First-principles data

V_O–H complex near the a-HfO2/a-SiO2 interface (at a depth of 1.2 Å in amorphous HfO2 from interface 1) was studied in r2SCAN meta-GGA (remark: one site in one model; includes a wider rearrangement of the stack; its rebonding leaves an atom further out short of a bond; its depth differs with its charge; not checked against measurements), where its binding energy (positive if bound) relative to interstitial H 3.8 Å into the amorphous HfO2 (Fermi level at the CBM of amorphous HfO2) equals 0.29 eV.
V_O–H complex near the a-HfO2/a-InGa3Zn2O8 interface (at a depth of 1.0 Å in amorphous HfO2 from interface 1) was studied in HSE06 hybrid DFT (remark: one site in one model; includes a wider rearrangement of the stack; a lower structure may be missing; the passivant doesn't stay bonded at the defect; not checked against measurements), where its binding energy (positive if bound) relative to interstitial H 3.8 Å into the amorphous HfO2 (Fermi level at the VBM of amorphous InGa3Zn2O8) equals -0.47 eV, its binding energy (positive if bound) relative to interstitial H 3.8 Å into the amorphous HfO2 (Fermi level at mid-gap of amorphous InGa3Zn2O8) equals -0.47 eV and its binding energy (positive if bound) relative to interstitial H 3.8 Å into the amorphous HfO2 (Fermi level at the CBM of amorphous InGa3Zn2O8) equals -0.47 eV.